Calculated properties

reaction Ru(chd)(CO)3* → Ru(CO)3* + chd* on Ru(10-15) precovered with 5.9 O per nm², 1.69 nm² cell, chd: 1,3-cyclohexadiene by rev-vdW-DF2 (remark: the barrier may be far too high, as the path may not begin at the reactant's lowest pose; the layer rearranges into a higher form than its reference, and a lower one may exist; the search may have missed a lower arrangement of the layer; DFT didn't follow the whole path) → stretched Ru-C bond length in the TS geometry (bond breaking) 3.30 Å, rigid-slab imaginary frequency at the first-order saddle point, given as a positive number 73 1/cm, transition-state net Bader charge of the adsorbate -1.08 e, zero-point energy contribution to the forward activation barrier -0.12 eV